Simulation summary

PBE run on NbVSi4 (F222), at 2.5 GPa finished: density of states within about 0.2 eV of the Fermi level = 0.412 states/eV per atom
LDA run on FeCo4 (I4/mmm), uniaxial [100] strain of +1% finished: density of states within about 0.2 eV of the Fermi level = 1.108 states/eV per atom, spin polarisation near the Fermi level = -45.56 %, largest spin moment on one atom = 2.443 μB
PBE run on Li3Ga (Fm-3m) finished: density of states within about 0.2 eV of the Fermi level = 0.401 states/eV per atom, mean Fermi velocity = 8.071 10⁵ m/s, shear modulus (Hill average) = 16.45 GPa, Young's modulus (Hill average) = 41.07 GPa, elastic constant C11 = 35.67 GPa, elastic constant C12 = 22.97 GPa
LDA run on BaPd2Sb2 (P4/mmm) finished: density of states within about 0.2 eV of the Fermi level = 0.402 states/eV per atom
PBE run on WGeSi (Cm), -1% (001) biaxial strain finished: density of states within about 0.2 eV of the Fermi level = 0.183 states/eV per atom, energy relative to the unstrained cell = 4.375 meV/atom, mean in-plane stress, positive in tension = -4.795 GPa
PBE run on FeCoPdAu (Pmmm) finished: density of states within about 0.2 eV of the Fermi level = 0.855 states/eV per atom, mean Fermi velocity = 3.075 10⁵ m/s, spin polarisation near the Fermi level = -68.58 %, largest spin moment on one atom = 3.117 μB
SCAN run on AlSb (R-3m) finished: density of states within about 0.2 eV of the Fermi level = 0.502 states/eV per atom, mean Fermi velocity = 14.13 10⁵ m/s
LDA run on WO2F (P4/mmm) finished: density of states within about 0.2 eV of the Fermi level = 0.302 states/eV per atom, mean Fermi velocity = 6.630 10⁵ m/s
RPBE run on LaCoO3 (R-3c) finished: density of states within about 0.2 eV of the Fermi level = 0.742 states/eV per atom, spin polarisation near the Fermi level = -69.78 %, largest spin moment on one atom = 1.171 μB
r2SCAN run on LaIrP (I41md), (110) in-plane biaxial strain of -2.25%, no out-of-plane cell relaxation finished: density of states within about 0.2 eV of the Fermi level = 0.601 states/eV per atom, energy relative to the unstrained cell = 22.64 meV/atom, mean in-plane stress, positive in tension = -8.207 GPa
r2SCAN run on HgCuAs (P4/nmm), at 6 GPa finished: density of states within about 0.2 eV of the Fermi level = 0.303 states/eV per atom
PBE run on TiNbGe2Si2 (C2), uniaxial [100] strain of +1% finished: density of states within about 0.2 eV of the Fermi level = 0.277 states/eV per atom
PBEsol run on Hf2Ti2CN3 (R3m) finished: density of states within about 0.2 eV of the Fermi level = 0.344 states/eV per atom
PBE+D3(BJ) run on VSSe (P-6m2), spin polarization neglected finished: density of states within about 0.2 eV of the Fermi level = 1.022 states/eV per atom, energy relative to the ferromagnetic start = 33.93 meV per V atom
PBEsol run on Pb2HfRuO6 (I4/m) finished: density of states within about 0.2 eV of the Fermi level = 0.302 states/eV per atom, spin polarisation near the Fermi level = -84.88 %, largest spin moment on one atom = 1.350 μB
revPBE run on WReSe4 (P-6m2), at 2 GPa finished: density of states within about 0.2 eV of the Fermi level = 0.514 states/eV per atom